DFT results

Within PET-MAD-S 1.6 (machine-learned potential), Li3Au4Zn (P4/mmm) is found to have a mean atomic volume of 15.1 A^3/atom.
Within PET-OMAD-S (machine-learned potential), delta-NbNi3 (+2% uniaxial deformation along [010], cell otherwise fixed) (remark: without LO-TO splitting) is found to have a highest Γ-point phonon frequency of 259 cm-1.